Computed values

In experiments on ZnSe (F-43m), the formation enthalpy is -38 kcal/mol (298 K). Within r²SCAN, rock-salt ZnSe is found to have a formation energy of -0.53 eV/atom.

Within r²SCAN, SrCaNi2H6 (Fm-3m) is found to have a formation energy of -0.48 eV/atom.

NiRu2Te6 (P-3) was studied in r²SCAN, where its formation energy equals -0.30 eV/atom.

Within GGA-PBEsol, W6O15N (Pm, no. 6) is found to have a formation energy of -2.06 eV/atom.

Be2(NH3)B2N2F4 (P3) was studied in r2SCAN+rVV10, where its formation energy equals -2.02 eV/atom.

Pd2HfS4 (I41/a, no. 88) was studied in r²SCAN, where its formation energy equals -0.99 eV/atom.

Within r2SCAN+U, Li5CuO3 (Pm, no. 6) (no spin) is found to have a formation energy of -1.71 eV/atom.

Within r²SCAN, Ac2MgO4 (I4/mmm, no. 139) is found to have a formation energy of -3.41 eV/atom.

MoTeSe (R3m) was studied in optB88-vdW, where its formation energy equals -0.43 eV/atom.

Within r²SCAN, Lu3ZnAs3Te (I-43m, no. 217) is found to have a formation energy of -1.27 eV/atom.

Within r2SCAN+rVV10, K6MnZrTiO4F8 (C2/m, no. 12) is found to have a formation energy of -3.13 eV/atom.

Within HSE, Sc(C2H3O3N2)(OH)F (P21, no. 4) is found to have a formation energy of -1.45 eV/atom.

NaLaScTaO6 (Pc, no. 7) was studied in LDA, where its formation energy equals -3.42 eV/atom.

Within r²SCAN, GaAl2N3 (Pnnm, no. 58) is found to have a formation energy of -1.27 eV/atom.

Cu2SiTe3 (Cc, no. 9) was studied in r2SCAN+rVV10, where its formation energy equals -0.09 eV/atom.

Co10Al3B8 (Immm, no. 71) was studied in r²SCAN, where its formation energy equals -0.31 eV/atom.

Within r2SCAN+rVV10, BeSiS3 (C222) is found to have a formation energy of -0.89 eV/atom.

Within r²SCAN, Y4InN3 (P63/mmc) is found to have a formation energy of -1.60 eV/atom.

Cd2PI (I-42d, no. 122) was studied in r²SCAN, where its formation energy equals -0.40 eV/atom.

Within r²SCAN, SrRh2B2 (Fddd) is found to have a formation energy of -0.65 eV/atom.

Within r2SCAN+rVV10, Ti3Nb9AlSb3 (R3, no. 146) is found to have a formation energy of -0.35 eV/atom.

Within r2SCAN+rVV10, LiTaIrGa (F-43m) is found to have a formation energy of -0.64 eV/atom.

Within r²SCAN, HfB2O5 (P21, no. 4) is found to have a formation energy of -2.99 eV/atom.

BeAl2SiAs4 (I-4, no. 82) was studied in r²SCAN, where its formation energy equals -0.44 eV/atom.

LiAl5 (Cmcm, no. 63) was studied in optB86b-vdW, where its formation energy equals -0.04 eV/atom.

SrPbHf2O6 (Pmn21, no. 31) was studied in r²SCAN, where its formation energy equals -3.20 eV/atom.

Hf3RuOs2 (Cmcm, no. 63) was studied in r²SCAN, where its formation energy equals -0.37 eV/atom.

Within r²SCAN, LaFe3CoSb12 (R-3) is found to have a formation energy of -0.18 eV/atom.

Within r2SCAN+rVV10, ordered PbTe0.5Se0.5 (I41/amd, no. 141) is found to have a formation energy of -0.56 eV/atom.

Within r2SCAN+U, TaVO4 (I41md, no. 109) is found to have a formation energy of -2.96 eV/atom.

TaFeRuIn (F-43m, no. 216) was studied in r2SCAN+rVV10, where its formation energy equals -0.13 eV/atom.

Li2Cu5S5 (P63/mmc, no. 194) was studied in r²SCAN, where its formation energy equals -0.55 eV/atom.